Simulation summary

* O vacancy with added NH near the interface of amorphous HfO2 on amorphous In2O3, d_int = 0.0 Å (in a-HfO2, from interface #1): r²SCAN (remark: one site in one model; a lower structure may be missing; the passivant doesn't stay bonded at the defect; includes a wider rearrangement of the stack; its depth differs with its charge; not checked against measurements) energy of the passivating reaction with atom exchange against N2 and H2 molecules (negative when exothermic), Fermi level mid-gap in amorphous In2O3 0.74 eV, passivation reaction energy (negative if exothermic) from NH3, releasing H2, Fermi level at mid-gap of amorphous In2O3 1.73 eV
* amorphous indium gallium zinc oxide (In:Ga:Zn = 1:2:1 in atomic ratio) with interstitial hydrogen, mean over 3 sites with 1 In + 1 Ga around the site, Fermi level at the conduction band minimum, against ½H2: HSE (remark: a learned potential made the glass; not checked against measurements) E_form at charge -1 (only hydride sites included at charge -1) 0.70 eV